Calculated properties

formula	symmetry	case	method	remark	result
tetragonal BaTiO3	P4mm	Cl on O's site, on the 1b site with 2 Ti neighbours at a mean 2.05 Å, with the pure elements as reservoirs	DFT-HSE06	the perfect host is probably unstable at 0 K; not checked against measurements	formation energy with Fermi level at valence band top (charge +1) 0.11 eV
cubic zinc selenide	-	Ge-for-Zn substitution, net spin 1 μB at charge +1 and 0 μB at charge 0	r²SCAN + one-dimensional multiphonon theory with HSE06 coupling	other routes probably dominate; such values missed their lab check badly, and real capture can be far faster	direct multiphonon capture cross-section at 300 K (electron capture at charge +1) 1.5e-15 cm²; direct multiphonon capture cross-section at 300 K (hole capture at charge 0) 7.3e-21 cm²